Calculated properties

DFT-HSE06 run on Cs2MnSn3O8 (R3m) finished: E (HSE06) = 60 GPa, G-modulus = 22 GPa, elastic bulk modulus = 64 GPa, speed of sound (longitudinal) = 4.235 km s⁻¹